First-principles data

Within r2SCAN+rVV10, layered hexagonal (held flat) AlN with Sc on 16.7% of the cation sites (clamped to the wurtzite phase's (0001) plane at -2% biaxial strain, one quasi-random Al40Sc8N48 cell) is found to have a mean q$_{B}$(Al) of 2.52 e, a mean q$_{B}$(Sc) of 1.84 e and a mean q$_{B}$(N) of -2.41 e.

layered hexagonal AlN doped with 33.3 cat% Ga, held flat (cell and ions relaxed to zero stress, single Al$_{32}$Ga$_{16}$N$_{48}$ SQS cell) was studied in r2SCAN+rVV10, where its mean q$_{B}$(Al) equals 2.52 e, its mean q$_{B}$(Ga) equals 1.73 e and its mean q$_{B}$(N) equals -2.26 e.

wurtzite AlN with Y on 50% of the cation sites (stress-free, one quasi-random Al24Y24N48 cell) was studied in r2SCAN+rVV10, where its mean q$_{B}$(Al) equals 2.47 e, its mean q$_{B}$(Y) equals 1.96 e and its mean q$_{B}$(N) equals -2.22 e.

Within r2SCAN+rVV10, layered hexagonal (held flat) Al0.75Sc0.25N with Ga on 8.33% of the cation sites (clamped to the wurtzite phase's (0001) plane at -1% biaxial strain, one quasi-random Al32Sc12Ga4N48 cell) is found to have a mean q$_{B}$(Al) of 2.52 e, a mean q$_{B}$(Ga) of 1.70 e, a mean q$_{B}$(Sc) of 1.85 e and a mean q$_{B}$(N) of -2.28 e.

Within r2SCAN+rVV10, monoclinic HfO$_{2}$, space group P21/c, doped with aluminum (12.5% of cation sites) and containing 3.12% compensating oxygen vacancies (ε$_{xx}$ = ε$_{yy}$ = -2% referred to the polar phase's (111) plane, this phase's own lowest-energy orientation, one SQS realization, Hf$_{28}$Al$_{4}$O$_{62}$) is found to have a mean q$_{B}$(Al) of 2.59 e, a mean q$_{B}$(Hf) of 2.72 e and a mean q$_{B}$(O) of -1.39 e.

layered hexagonal Al$_{0.75}$Sc$_{0.25}$N doped with 12.5 cat% La, held flat (cell and ions relaxed to zero stress, single Al$_{30}$Sc$_{12}$La$_{6}$N$_{48}$ SQS cell) was studied in r2SCAN+rVV10, where its mean q$_{B}$(Al) equals 2.49 e, its mean q$_{B}$(La) equals 1.79 e, its mean q$_{B}$(Sc) equals 1.88 e and its mean q$_{B}$(N) equals -2.25 e.

Within r2SCAN+rVV10, cation-deficient rocksalt Al$_{0.75}$Sc$_{0.25}$N with 6.25% Zr and 2.08% compensating vacancies on the cation sublattice (cell and ions relaxed to zero stress, single Al$_{32}$Sc$_{12}$Zr$_{3}$N$_{48}$ SQS cell) is found to have a mean q$_{B}$(Al) of 2.52 e, a mean q$_{B}$(Sc) of 1.89 e, a mean q$_{B}$(Zr) of 2.34 e and a mean q$_{B}$(N) of -2.30 e.

Within r2SCAN+rVV10, wurtzite AlN with Mg on 8.33% of the cation sites and Zr on 8.33% of the cation sites (stress-free, one quasi-random Al40Mg4Zr4N48 cell) is found to have a mean q$_{B}$(Al) of 2.50 e, a mean q$_{B}$(Mg) of 1.69 e, a mean q$_{B}$(Zr) of 2.29 e and a mean q$_{B}$(N) of -2.41 e.